Within r2SCAN+rVV10//rev-vdW-DF2, IrO(chd) adsorbed on Ir(100) (chd: 1,3-cyclohexadiene) (remark: the same calculation in rev-vdW-DF2 missed its lab check) is found to have a reaction energy to form it from solid iridium and gaseous CH4, H2O and H2 of 5.51 eV.

Within RPBE//rev-vdW-DF2, CHCC on Al-terminated ZrAl3(110) with the ZrAl₃-type (D0₂₃) structure (remark: the same calculation in rev-vdW-DF2 missed its lab check) is found to have a formation energy with CH4(g) and H2(g) as reference states of 5.06 eV.

Within RPBE//rev-vdW-DF2, NH2NH adsorbed on Rh(111) precovered with 3.0 PF3 per nm² (1.01 nm² cell) (remark: the same calculation in rev-vdW-DF2 missed its lab check on clean surfaces) is found to have a formation energy with NH3(g) and H2(g) as reference states of 1.48 eV and a change in E_ads with respect to the pristine surface (positive = less strongly bound) of -0.02 eV.

adsorbed O atom on CH2CHCH2-precovered Ru(0001), CH2CHCH2 precoverage 2.9 × 10¹⁴ cm⁻² (surface cell area 1.02 nm²) was studied in r2SCAN+rVV10//rev-vdW-DF2 (remark: the same calculation in rev-vdW-DF2 missed its lab check on clean surfaces), where its formation energy with H2O(g) and H2(g) as reference states equals -0.67 eV and its change in E_ads with respect to the pristine surface (positive = less strongly bound) equals 0.05 eV.